## iridium in silver at 900 K
r²SCAN results
Gibbs energy of GB segregation: -0.016 eV
minimum segregation energy: -0.012 eV
solute-induced volume change ΔV per solute atom: -4.50 Å^3

## sodium in copper at 600 K
r²SCAN results
Gibbs energy of GB segregation: -0.753 eV
minimum segregation energy: -0.889 eV
solute-induced volume change ΔV per solute atom: 7.10 Å^3